Within LAK on r²SCAN geometries, a Ga atom (neighbours O at 1.88, 1.90 and 1.92 Å; H at 1.71 Å; nearest metal Ga at 3.10 Å; 1.71 Å from the defect) at an O vacancy holding one H (charge 0; as H on metal; the missing O was bonded to 3 Ga; nearest metals Ga at 1.8 Å, Ga at 1.8 Å, Ga at 1.9 Å, Ga at 3.1 Å and Ga at 3.7 Å) in Ga2O3 (amorphous) (remark: not checked against measurements; a learned potential made the glass; the isotropic part lacks core polarization; this form is never the stable one in HSE06) is found to have an isotropic ⁶⁹Ga hyperfine coupling of 213 MHz, a principal ⁶⁹Ga hyperfine value (smallest in size) of 192 MHz, a principal ⁶⁹Ga hyperfine value (middle in size) of 194 MHz and a principal ⁶⁹Ga hyperfine value (largest in size) of 253 MHz.